Computed values

Crystal & Space group & Case & Theory & Remark & Result & lab value \\
\hline
trigonal Be1 Mg1 O2 & P3m1 & - & r2SCAN & doubtful: it includes the strain energy of another functional's geometry & formation enthalpy -2.77 eV per atom & - \\
orthorhombic As1 Co1 Rh1 (010) surface & Pnma & t$_{film}$ = 7.6 Å & PBE & - & E$_{vac}$ − E$_F$ 4.77 eV & - \\
WZ indium arsenide (10$\bar{1}$0) surface & - & t$_{film}$ = 3.8 Å & MACE-MPA-0 (machine-learned potential) & - & surface energy 0.39 J/m2 & InAs (F-43m): surface energy = 0.43 J/m² (single crystal, (110) face, indentation) \\
orthorhombic Bi1 Zn1 (010) surface & Pbca & t$_{film}$ = 12.2 Å & PBE & - & E$_{vac}$ − E$_F$ 4.06 eV & - \\
Sn2S2SeTe & P3m1 & - & PBE+D3(BJ) & - & density of states N(E) averaged over approximately E$_F$ ± 0.4 eV 0.268 states/eV per atom & - \\
Mo1 S6 Se2 Sn1 W2 & - & two-dimensional crystal & LDA & - & density of states N(E) averaged over approximately E$_F$ ± 0.4 eV 0.389 states/eV per atom & - \\
orthorhombic Ge1 Si1 Ta1 Zr1 & Pmmm & - & PBE & - & density of states N(E) averaged over approximately E$_F$ ± 0.4 eV 0.502 states/eV per atom; excess enthalpy over a mechanical mixture of Pmmm Zr$_2$SiGe and Pmmm Ta$_2$SiGe 23.68 meV/atom & - \\
1T-hafnium diselenide & - & two-dimensional crystal, 4L & PBE+D3(BJ) & - & E$_{vac}$ − E$_{VBM}$ 5.43 eV & - \\
B2 nickel monoaluminide & Pm$\bar{3}$m & - & PBE & doubtful: it includes the strain energy of another functional's geometry & formation enthalpy -0.66 eV per atom & formation enthalpy = -118 kJ/mol (ordered) \\
tetragonal Cr1 Si2 V5 & P$\bar{4}$m2 & - & PBEsol & - & formation enthalpy -0.52 eV per atom & - \\
cubic BaPtAs (001) surface & - & t$_{film}$ = 13.6 Å & PBE & - & surface energy 0.63 J/m2 & - \\
Mg3Zn2CdTe6 & P31m & (10-10) surface, 6.7 Å film & MACE-MPA-0 (machine-learned potential) & - & surface energy 0.23 J/m2 & - \\
4H-germanium (0001) surface & - & 13.3 Å thick hydrogen-passivated film & PBE & - & distance between the slab's top and bottom atomic planes, not counting H 10.69 Å; d$_{min}$ (non-H atoms only) 2.476 Å & - \\
cubic copper disulfide (CuS$_2$) & Pa$\bar{3}$ & S-site Cl, 1/16 substitution & PBEsol & - & unit cell dimension a 5.738 Å; average nearest-neighbor distance at the doped site 2.136 Å; ΔV/V (per-atom volumes) 0.936 % & - \\
tetragonal ordered Sn$_{1.5}$Ge$_{0.5}$C & I$\bar{4}$m2 & - & LDA & - & unit cell dimension a 3.273 Å; unit-cell edge length c 21.26 Å & - \\
tetragonal Cu1 S2 Sn1 & P4mm & two-dimensional crystal, layer count 1 & LDA & - & theoretical band gap 0.00 eV & - \\